Simulation summary

When a Bi atom occupying an In lattice site in indium phosphide (μ_tot(q = +2) = 0 μB, μ_tot(q = +1) = 1 μB) is calculated with HISS (remark: from an extrapolated curve; such barriers missed their lab check, and real ones can be far lower), the classical electron-capture energy barrier from the crossing of the configuration-coordinate curves, initial charge +2 is 0.96 eV.
When an O atom (in CH2O; bonded to C, and to 2 Rh of the surface) of the adsorbed product of the step OMe* → H2C=O* + H* (earlier: OMe is adsorbed alone) on adsorbate-free Rh (111) facet (surface coverage 1.01 nm⁻²) is calculated with r2SCAN+rVV10 (remark: the product may have lower forms), the d(O–C) is 1.38 Å, the r(O_ads–Rh_surf) is 2.14 Å and the height along the surface normal, measured from the adsorbate-free slab's topmost heavy atom is 1.7 Å.
When the reaction O-H* + Ni(EtCp)2 → O-Ni(EtCp)* + EtCpH (first ligand exchange) on hydroxylated (101) surface of α-cristobalite SiO2, 4.9 OH nm⁻², all single silanols (1.63 nm² surface cell) is calculated with ωB97M-V//r2SCAN+rVV10 (remark: not checked against measurements), the pre-reaction adsorption energy, negative when bound is -0.86 eV, the E(separated products) − E(separated reactants) is 0.21 eV, the overall reaction energy at the best site found, separated reactants to separated products is 0.02 eV, the reaction energy from separated reactants to adsorbed products, before desorption is -0.51 eV and the desorption energy of the gaseous product is 0.72 eV.
When Li-Ta codoped zincblende AlN with 4.17% and 4.17% of the cations replaced, respectively (zero stress, one Al44Li2Ta2N48 special quasirandom structure (SQS)) is calculated with DFT (r2SCAN) (remark: not checked against measurements), the total energy difference with respect to the wurtzite phase is 88.5 meV per formula unit.